compound & space group & case & theory & directionally averaged tensile surface stress [N/m] \\
\hline
(0001) Zr5CuBi3 surface & P63/mcm, No. 193 & terminated by a half-occupied layer of Zr2Cu, with Zr3Bi3 beneath & r²SCAN & 1.8 \\
(001) AgCd2GaSe4 surface & I-42m, No. 121 & terminated by a half-occupied layer of Cd, with 2 Se beneath & r²SCAN+rVV10 & 0.3 \\
Sr2PdSb2 & C2/m & (20-1) surface, ending in Sb over Sr & r²SCAN+rVV10 & 1.1 \\
NiCo5S8 & F-43m & (100) surface, ending in half a plane of Ni over 2 S & r²SCAN & -0.3 \\
Eu2PI & R-3m & (10-11) surface, ending in half a plane of I over Eu & r²SCAN+rVV10 & 0.2 \\
(10-10) Zr3AlC2 MAX phase surface & P63/mmc, No. 194 & terminated by a half-occupied layer of ZrAl, with ZrC beneath & r²SCAN & 0.1 \\
(101) ordered SrSe0.25S0.75 surface & C2/m, No. 12 & Sr4SeS3-terminated, with Sr4SeS3 beneath & r²SCAN+rVV10 & 0.9 \\
(001) PrPt surface & Cmcm, No. 63 & PrPt-terminated, with PrPt beneath & r²SCAN & 1.2 \\